First-principles data

Formula & Symmetry & Case & Method & Remark & Result \\
\hline
La$_{4}$PS$_{3}$ & I4/mmm & - & r2SCAN+rVV10 & - & shear modulus G 47 GPa; tensile modulus 119 GPa \\
Ti$_{2}$Nb$_{2}$SiC$_{3}$ & P6$_{3}$/mmc & - & DFT (r2SCAN) & - & shear modulus G 130 GPa; tensile modulus 331 GPa \\
Ba3ZnO4 & Pnma & (111) surface & DFT (r2SCAN) & perhaps lowered by a distortion & surface energy per unit area 0.5 J/m^2 \\
ZrPtCu$_{4}$ & F$\bar{4}$3m & - & DFT (r2SCAN) & - & computed band gap 0.0 eV \\